Computed values

Fe₇Sn₇F₃₄ [C2/m] was studied in hybrid DFT (HSE06) (remark: not the ground state), where its density equals 4.413 g/cm³, its mean distance to the nearest neighbour equals 1.995 Å, its lattice constant a equals 16.10 Å, its lattice constant b equals 11.43 Å, its lattice constant c equals 7.807 Å and its β of the conventional cell equals 101.9 °.

C₁₂H₈Br₂AuN₄ [P1̄] (under 2.5 GPa) was studied in r2SCAN+D3(BJ), where its longest distance from H to its first shell of neighbours equals 1.083 Å and its change in volume equals -11.57 %.

V₃PO₇ [R3m] (FM configuration) was studied in DFT (r2SCAN), where its calculated band gap equals 0.76 eV.

KBiSTe [Cm] was studied in DFT (r2SCAN), where its volume equals 33.4 Å³ per atom.

CuPd₂In₂ [P3̄m1] was studied in MACE-MPA-0 (machine-learned potential), where its elastic constant C44 equals 30.92 GPa, its Poisson's ratio (Hill average) equals 0.386, its longitudinal speed of sound in a polycrystal equals 3.566 km/s, its transverse speed of sound in a polycrystal equals 1.538 km/s and its elastic Debye temperature equals 194.4 K.

Within hybrid DFT (HSE06), TlGaF6 [R-3] (+3% biaxial strain in the (0001) plane) is found to have a volume of 14.9 Å³ per atom.

Within DFT (r2SCAN), Mg₃AsCl₃ [Pm] is found to have a volume of 28.5 Å³ per atom.

Cr2GaN [P63/mmc] was studied in DFT (PBEsol), where its calculated band gap equals 0.00 eV.